- threefold-coordinated Ga atom with one dangling bond and three As neighbours, near the interface between Al2O3 and In0.5Ga0.5As(110), 1.2 Å into the In0.5Ga0.5As from interface 1, the upper (110) face of In0.5Ga0.5As against Al2O3, total charge 0, reaction: Ga-H → bare Ga + H on a nearby anion: DFT-r2SCAN (remark: one path at one site in one model; only H's modes are counted; not checked against measurements) zero-point correction to the forward barrier (with hydrogen) -0.056 eV, zero-point correction to the forward barrier (with deuterium) -0.040 eV, zero-point correction to the reverse barrier (with hydrogen) -0.181 eV, zero-point correction to the reverse barrier (with deuterium) -0.128 eV, zero-point correction to the reaction energy (with hydrogen) 0.125 eV, zero-point correction to the reaction energy (with deuterium) 0.088 eV